Calculated properties

1. α-cristobalite SiO2(101) with 4.9 single silanols per nm², O atom (in C12H29HfO4; bonded to H, C and Hf; donating an H bond to O) of reacted Hf(OiPr)4 (turned into C12H29HfO4 (with H from the slab, on O)), coverage 0.61 per nm²: r²SCAN+rVV10 (remark: other products may be lower) bonded O–H distance 0.97 Å, bonded O–C distance 1.46 Å, bonded O–Hf distance 2.31 Å, H···acceptor distance of the hydrogen bond donated to O 1.97 Å, vertical distance above the highest heavy atom of the adsorbate-free surface 1.0 Å